At the r²SCAN level, Si on Ga's site with added H near the interface of Al2O3 on GaN(0001) (6.1 Å into the GaN from interface 1, the Ga face, (0001), of GaN against Al2O3) (remark: one site in one model; one charge is only metastable; the passivant doesn't stay bonded at the defect; the same calculation in HSE06 missed its lab check) shows a thermodynamic charge-state transition energy (+2/+1) from the valence band top of GaN of 2.78 eV.
At the HSE level, the Os_{Sn} defect in tetragonal rutile tin dioxide (spin-polarized, total moment 3 μB at charge state +1 and 2 μB at charge state 0) shows a mass-weighted atomic displacement between the relaxed +1 and 0 charge states of 1.46 amu^½ Å and a maximum atomic displacement between charge states +1 and 0 of 0.06 Å.
According to ωB97M-V/C-PCM//B3LYP-D4, the breaking of the silicon-silicon bond in SiH(SiH₃)F-SiH₃ (a molecular model of silicon) by the NH₂O⁻ ion in water (3 added explicit waters, c(etchant) = 1 mol/L, associative path instead of the lowest path located) (remark: this method missed its lab check; rough, as a constrained structure stands in for a saddle) has an effective activation Gibbs energy at 25 °C (maximum rise above the lowest preceding minimum, reactants included) of 56.5 kJ/mol.
According to r2SCAN molecular dynamics, one impact of a neutral 25 eV Cl atom on freely suspended single-layer graphene (0° off-normal, 0 K slab, initial line of flight 1.10 and 1.11 Å from two C atoms of the top layer, depth z positive into the slab from the outermost host atom) (remark: one trajectory, not a mean) has a kinetic energy of the impinging particle at a simulation time of 0.8 fs of 26.13 eV, a kinetic energy of the impinging particle at a simulation time of 6 fs of 26.01 eV, a kinetic energy of the impinging particle at a simulation time of 11.3 fs of 24.23 eV, a kinetic energy of the impinging particle at a simulation time of 17.7 fs of 16.42 eV, a kinetic energy of the impinging particle at a simulation time of 23.3 fs of 7.31 eV and a kinetic energy of the impinging particle at a simulation time of 26.9 fs of 3.22 eV.
At the optB88-vdW//rev-vdW-DF2 level, the reaction CH3CH2OH* → CH3CH2O* + H* on Ir(111) precovered with 2.9 CH2CHCH2 per nm² (1.03 nm² cell) (remark: the same calculation in rev-vdW-DF2 missed its lab check on clean surfaces' barriers; the layer rearranges into a higher form than its reference, and a lower one may exist) shows a reverse barrier height, Eb,rev, from products at infinite separation on the surface of 0.64 eV.
According to RPBE on r2SCAN geometries, interstitial Sb in Ni2Si (space group Pnma) (remark: not checked against measurements; it pushes an atom of Si off its site) has a dissolution energy of Sb, referenced to bulk Sb of 5.15 eV.
According to r²SCAN, O-site F in amorphous Ga-Zn mixed oxide ([Ga]:[Zn] = 2:1) (q = +1, Ga–F–Zn bridging fluoride, 1.86 Å to Ga and 2.22 Å to Zn) (remark: a learned potential made the glass) has a harmonic wavenumber of the highest localised defect vibration (host immobilised) of 442 1/cm and an atoms-in-molecules (AIM) charge on that fluorine atom of -0.79 e.
According to binary-encounter-Bethe (BEB) theory on G0W0 levels//ωB97X-D3(BJ), gaseous Ni(OH)(dmamp) (name: (1-dimethylamino-2-methyl-2-propoxo)(hydroxo)nickel) (remark: not checked against measurements) has a total ionisation cross section σ_ion for 10 eV electrons of 0.154 Å², a total ionisation cross section σ_ion for 12 eV electrons of 0.947 Å², a total ionisation cross section σ_ion for 15 eV electrons of 3.09 Å², a total ionisation cross section σ_ion for 20 eV electrons of 8.23 Å², a total ionisation cross section σ_ion for 30 eV electrons of 16.2 Å² and a total ionisation cross section σ_ion for 50 eV electrons of 23.6 Å².
According to binary-encounter-Bethe (BEB) theory on G0W0 levels//ωB97X-D3(BJ), gaseous RuMeCl3 (name: trichloro(methyl)ruthenium) (remark: not checked against measurements; a ground state's spin is unsure) has a total ionisation cross section σ_ion for 70 eV electrons of 19.1 Å², a total ionisation cross section σ_ion for 100 eV electrons of 18.5 Å², a total ionisation cross section σ_ion for 200 eV electrons of 14.5 Å², a total ionisation cross section σ_ion for 500 eV electrons of 8.45 Å² and a total ionisation cross section σ_ion for 1000 eV electrons of 5.10 Å².
According to RPA@PBEsol//r2SCAN+rVV10, the reaction HCl(g) → HCl(surface, split or whole) on HCl-adsorbed bixbyite In₂O₃(111) (6.8 HCl/nm², initially bare) (surface unit cell of 1.78 nm²) (remark: not checked against measurements; a rebuilt layer, which a real surface needn't reach) has a cumulative average reaction energy up to this coverage, starting from zero of -1.40 eV.
At the RPBE//rev-vdW-DF2 level, the reaction CH3CH(CH3)N* → CH3C(CH3)N* + H* on Al/Cu-terminated η2-CuAl(001) (axes b < c < a) (remark: not checked against measurements) shows a ΔE of reaction with adsorbates at infinite separation of -0.44 eV.
At the GGA-PBEsol level, the band of the antisymmetric C-H stretch of CH3 bonded to N (the higher in wavenumber of 2 such; one mode per cell) at the reacting site after the step SiMe3(NMe2) → SiMe3* + NMe2* on clean (0001) facet of hexagonal La₂O₃ (1.2 nm² supercell) (remark: the product may have lower forms) shows a bond length averaged over the stretching bonds of 1.109 Å.